Task: estimate the RPBE result for palladosilicide (palladium silicide).
Answer: average DOS within approximately ±0.4 eV of the Fermi level 0.215 states/eV per atom

Q: What does rev-vdW-DF2 give for trigonal NbWSe3Te (#156) (remark: doubtful)?
A: The average DOS within approximately ±0.4 eV of the Fermi level is 0.476 states/eV per atom.

Task: estimate the PBEsol result for C15 HfZn2.
Answer: average DOS within approximately ±0.4 eV of the Fermi level 0.924 states/eV per atom

Task: estimate the r2SCAN result for a neutral Ge vacancy (next to 1 Pb and 3 Si) in PbSiGe2 (Pmn21) (32-atom cell).
Answer: average DOS within approximately ±0.4 eV of the Fermi level 0.254 states/eV per atom

Task: estimate the r2SCAN result for ScTaN2 (P63/mmc).
Answer: average DOS within approximately ±0.4 eV of the Fermi level 0.035 states/eV per atom

Task: estimate the LDA result for I replacing S (IS) (next to 3 Mo) in hexagonal TaMoS4 (#187) (sublattice concentration 1/36).
Answer: average DOS within approximately ±0.4 eV of the Fermi level 0.297 states/eV per atom

Q: What does LDA give for In replacing Al (InAl) in rhombohedral ordered Ga0.5Al0.5 (#166) (sublattice concentration 1/16) (remark: doubtful)?
A: The average DOS within approximately ±0.4 eV of the Fermi level is 0.412 states/eV per atom.

Q: What does PBE give for Pd replacing Co (PdCo) in hexagonal RhCo (#187) (Pd doping level: 12.5%)?
A: The average DOS within approximately ±0.4 eV of the Fermi level is 1.183 states/eV per atom, the near-EF spin polarization is -21.64 %, the total spin moment ms of the cell is 19.15 μ_B and the largest atomic spin magnetic moment is 2.020 μ_B.

Q: What does LDA give for NbRu2Al (Fm-3m)?
A: The average DOS within approximately ±0.4 eV of the Fermi level is 0.124 states/eV per atom.

Q: What does PBE give for N replacing C (NC) (next to 3 Mo and 3 Nb) in trigonal TiNb3Mo2C3 (#156) (N doping level: 8.33%)?
A: The average DOS within approximately ±0.4 eV of the Fermi level is 0.545 states/eV per atom.

Task: estimate the PW91 result for Lu replacing Y (LuY) in hexagonal La3Y (#194) (sublattice concentration 1/6).
Answer: average DOS within approximately ±0.4 eV of the Fermi level 1.772 states/eV per atom

Task: estimate the LDA result for cubic Ga4P3N (#215).
Answer: average DOS within approximately ±0.4 eV of the Fermi level 0.041 states/eV per atom and alloy formation enthalpy from the F-43m parent compounds GaP and GaN 160.0 meV atom⁻¹